{"formula": "CoCl on Si-terminated CoSi₂(111) with 3.6 preadsorbed N(CH₃)₂ per nm²", "case": "supercell area of 1.12 nm²", "xc": "rev-vdW-DF2", "shortest Co-Si distance (adsorbate Co, surface Si) [Å]": 2.27, "minimum Co(ads)-Co(surf) bond distance [Å]": 2.57, "intramolecular Co–Cl bond length of the adsorbed species [Å]": 2.19}